Simulation summary

When the (11-20) surface of CsRbLa2O4 (P-6m2) (9.3 Å film) is calculated with LDA, the ionization energy is 2.70 eV. When In2SbAsS6Se2 (P1, triclinic) is calculated with PBEsol, the energy of formation is -0.20 eV/atom.